First-principles data

Crystal  System  Functional  Remark  d$_{min}$(F–Si), adsorbate F to surface Si [Å]
atomic F adsorbed on Si-terminated tetragonal WSi2(112) precovered with 14.5 Si per nm²  1.24 nm² cell  rev-vdW-DF2  the surface itself rearranges; the search may have missed a lower arrangement of the layer  1.63